DFT results

At the r²SCAN level, Mg3Ir2ZnSi2 (space group Cm) shows an average DOS within approximately ±0.4 eV of the Fermi level of 0.215 states/eV per atom.
At the GGA-PBEsol level, Hf8Si (space group I4/mmm) shows an elastic modulus C33 of 158.8 GPa, an elastic modulus C44 of 74.97 GPa, a Poisson's ratio νH in the Hill approximation of 0.313, a longitudinal sound speed in the polycrystalline material of 3.735 km/s, a vt (polycrystal) of 1.950 km/s and a ΘD (elastic) of 238.3 K.
According to r²SCAN, the (010) face of monoclinic Sr2ZnGa2 (space group C2/m, monoclinic) (7.1 Å thin film) has a surface energy σ of 0.82 J m-2.
At the r2SCAN+rVV10 level, Cd substituting for Zn (6-fold site) in ZrNiZn3 (space group P-1) (1 in 18) (remark: doubtful: it includes the strain energy of another functional's geometry) shows a substitution energy E_sub of 0.48 eV.
At the r²SCAN level, the (100) surface of MgTi2Ga2 (space group P4/mbm) (10.4 Å film) shows an average DOS within approximately ±0.2 eV of the Fermi level of 0.801 states/eV per atom.
At the GAM level, trigonal CsAgPbF6 (space group P312, trigonal) shows a G_VRH of 6.14 GPa, a Young's modulus E in the Hill approximation of 16.67 GPa, an elastic modulus C11 of 34.82 GPa and an elastic modulus C12 of 24.94 GPa.
According to WC, molybdenum on the titanium site in cubic Ti3AuH3 (space group Pm-3n, cubic) (1 out of 12) has an average DOS within approximately ±0.4 eV of the Fermi level of 0.598 states/eV per atom.
According to r²SCAN, the (10-11) face of rhombohedral VW8Mo4 (space group R-3m, rhombohedral) (11.4 Å thin film) has an average nearest-neighbour interatomic distance of 2.615 Å, a separation of the film's two opposite outermost atomic planes of 10.72 Å and a smallest interatomic separation of 2.477 Å.